Calculated properties

Compound & Space group & Case & Theory & Result \\
\hline
CrRb$_{2}$F$_{4}$ & Cmce & transition: Curie & r²SCAN+U fit to orders, Monte Carlo & Curie temperature from energy mapping 51 K \\
RhNiFe$_{2}$ & Pm$\bar{3}$m & - & DFT (r2SCAN) & ρ$_{calc}$ 9.09 g/cm3; E$_{compound}$ − E$_{competing}$ phases 102 meV atom⁻¹; atomization energy per atom 4.94 eV atom⁻¹; DOS at the Fermi level 1.22 per eV per atom \\
ZnSeS & P213 & - & HSEsol & net magnetization 0.00 μB per atom \\
ScCu$_{5}$S$_{4}$ & Pm & - & DFT (r2SCAN) & r2SCAN high-frequency relative permittivity 10.15 \\
CoSbAs & P2$_{1}$/c & - & DFT (r2SCAN) & average volume per atom 17.6 Å³/atom \\
MnCl$_{2}$ & P$\bar{1}$ & element: Mn & r²SCAN+U+V (U and V by linear response) & largest magnetic moment on any atom calculated with r2SCAN+U+V 4.57 Bohr magnetons \\
Ir$_{2}$TaHf$_{3}$Ge$_{2}$ & Amm2 & - & DFT (PBE) & formation energy per atom -0.63 eV atom⁻¹ \\
AcF$_{3}$ & P6$_{3}$/mmc & - & r²SCAN+rVV10 & formation energy per atom -4.61 eV atom⁻¹ \\